Simulation summary

With HSE06 on r2SCAN geometries, we obtain for an In atom (bonded to 5 O; 2.57 Å from the defect) at an O vacancy (charge +2; the missing O was bonded to 2 In and 1 Ga; nearest metals In at 2.5 Å, In at 2.6 Å, Ga at 2.6 Å, Ga at 3.2 Å and Zn at 3.2 Å) in a-InGaZnO4 obtained at a quenching rate of 3 K ps⁻¹ (remark: such values missed their lab check, which had only other elements; a learned potential made the glass; the sign means little, as η is near 1) a quadrupole coupling C_Q of ¹¹⁵In of 279 MHz.